Computed values

formula	symmetry	case	method	remark	defect formation energy [eV]
ZnCsAs	P6₃/mmc, No. 194	neutral antisite Zn on the As sublattice, 24-atom cell, chemical potentials of the pure elements	DFT-PBEsol	-	2.36
In₂AuBaSi	I4mm, No. 107	neutral missing Si atom, 25-atom cell, chemical potentials of the pure elements	DFT-r2SCAN	doubtful	1.07
Zn₄Ag₈Sc	C2/m, No. 12	neutral missing Ag atom (12-fold site), 26-atom cell, chemical potentials of the pure elements	DFT-r2SCAN	-	0.77
Co₄Hf₃Si₄	Immm, No. 71	neutral missing Hf atom (6-fold site), 33-atom cell, chemical potentials of the pure elements	DFT-HSE06	doubtful: it includes the strain energy of another functional's geometry	4.31
Mo₂TlO₂Cl₇	P1̄, No. 2	neutral antisite Tl on the Mo sublattice (5-fold site), 24-atom cell, chemical potentials of the pure elements	TM	doubtful: it includes the strain energy of another functional's geometry	4.85
Chevrel-phase Mo₆YS₈	-	neutral missing S atom (next to 3 Mo and 1 Y), 30-atom cell, chemical potentials of the pure elements	DFT-HSE06	doubtful: it includes the strain energy of another functional's geometry	3.28
PdCoGe₄	R3̄m, No. 166	neutral missing Pd atom, 24-atom cell, chemical potentials of the pure elements	DFT-HSE06	doubtful: it includes the strain energy of another functional's geometry	2.20
GaIn₅P₂As₄	P3m1, No. 156	neutral antisite In on the P sublattice (next to 4 In), 36-atom cell, chemical potentials of the pure elements	DFT-HSE06	doubtful: it includes the strain energy of another functional's geometry	2.89
Sn3GeSi2	I-4m2	neutral Sn vacancy (next to 4 Si), 30-atom cell, from the pure elements	SCAN+rVV10	doubtful: it includes the strain energy of another functional's geometry	2.14
Hf₆C₅O	C2/m, No. 12	neutral missing C atom (site 2 of 3), 36-atom cell, chemical potentials of the pure elements	PET-OMat-S (machine-learned potential)	-	2.19
Pb2SeTe	C2/m	neutral Se vacancy (site 2 of 2), 36-atom cell, from the pure elements	DFT-r2SCAN	-	2.73
AuGaSe2	P42/m	neutral Se vacancy, 32-atom cell, from the pure elements	DFT-r2SCAN	-	1.73
InAgYCa	F4̄3m, No. 216	neutral antisite Y on the Ca sublattice, 32-atom cell, chemical potentials of the pure elements	DFT-PBEsol	-	-0.23
RuNbTa₂	Fm3̄m, No. 225	neutral missing Nb atom, 32-atom cell, chemical potentials of the pure elements	SevenNet-l3i5 (machine-learned potential)	-	1.80
TiHfGe₂O₈	Imm2, No. 44	neutral missing O atom (site 1 of 4), 24-atom cell, chemical potentials of the pure elements	DFT (LDA)	-	5.03
AlGa₂CrO₆	R3, No. 146	neutral antisite Al on the Cr sublattice, 40-atom cell, chemical potentials of the pure elements	DFT-PBEsol	-	-2.92